The band of the antisymmetric deformation of CH3 bonded to C (mixed with the scissor of CH2 bonded to C and N; 13 modes per cell) at the reacting site after the step O-H* + Hf(NEt2)4 → O-Hf(NEt2)3* + HNEt2 on α-cristobalite SiO2(101) with 4.9 single silanols per nm² (1.6 nm² cell) was studied in r2SCAN+rVV10 (remark: such values missed their lab check in r2SCAN+rVV10; the product may have lower forms), where its harmonic frequency ω of the band's lowest-frequency mode equals 1468 1/cm and its maximum harmonic wavenumber among the band's modes equals 1507 1/cm.